First-principles data

hexagonal Mg<sub>4</sub>Pd<sub>2</sub>GaAl intermetallic [P-6m2, No. 187] by PET-OMat-S (machine-learned potential) (remark: without LO-TO splitting) → highest optical phonon frequency at Γ 302 cm⁻¹
triclinic C<sub>7</sub>H<sub>7</sub>Cl<sub>2</sub>CuN<sub>7</sub> [P-1, No. 2] by r2SCAN+D3(BJ) (remark: without LO-TO splitting) → highest optical phonon frequency at Γ 3182 cm⁻¹
trigonal GeBi<sub>2</sub>Sb<sub>2</sub>Te<sub>7</sub> [P-3m1, No. 164] by rev-vdW-DF2 (remark: without LO-TO splitting) → highest optical phonon frequency at Γ 163 cm⁻¹
rhombohedral ZrTiV<sub>3</sub>Ir intermetallic [R3m, No. 160] by PET-OMat-S (machine-learned potential) (remark: without LO-TO splitting) → highest optical phonon frequency at Γ 362 cm⁻¹
tetragonal TaAgGa<sub>2</sub> intermetallic [P4/mmm, No. 123] by PET-OMat-S (machine-learned potential) (remark: without LO-TO splitting) → highest optical phonon frequency at Γ 197 cm⁻¹
tetragonal ScAg<sub>5</sub>As (scandium silver arsenide) [P4/mmm, No. 123] by MACE-MPA-0 (machine-learned potential) (remark: without LO-TO splitting) → highest optical phonon frequency at Γ 161 cm⁻¹
orthorhombic Zn<sub>2</sub>Pb<sub>2</sub>S<sub>3</sub>Te [Amm2, No. 38] by PET-MAD-S 1.6 (machine-learned potential) (remark: without LO-TO splitting) → highest optical phonon frequency at Γ 273 cm⁻¹
orthorhombic TiTa<sub>4</sub> intermetallic [Fmmm, No. 69] by MACE-MPA-0 (machine-learned potential) (remark: without LO-TO splitting) → highest optical phonon frequency at Γ 145 cm⁻¹